Computed values

Within PBEsol, the (001) surface plane of Ni (3.5 Å thick film) is found to have a mean distance to the nearest neighbour of 2.367 Å, a distance between the film's outermost nuclei of 1.615 Å and a shortest distance between two atoms of 2.367 Å.